Calculations on interstitial O in a non-crystalline In-Ga-Zn mixed oxide (In:Ga:Zn = 1:1:2 by moles of metal) (relative to (1/2)O$_2$ with E$_F$ at the CB minimum, site whose relaxed q = 0 state is a peroxy group, bonds in Å: first O to Zn 2.01 and In 2.17, second O to Zn 1.97 and In 2.29) with HISS (remark: a learned potential made the glass; not checked against measurements, and a related check on crystals missed; a single hole may be bound too weakly; one site in one model; includes a lasting rearrangement of the glass) yield a formation energy (charge -1) of -0.30 eV. With ωB97M-V//ωB97X-D3(BJ), we obtain for the dissociative attachment process e + VOF$_2$ → F⁻ + VOF in the gas phase (remark: not checked against measurements; unsure, as CCSD(T) disagrees) a thermochemical threshold energy at 0 K of 2.12 eV.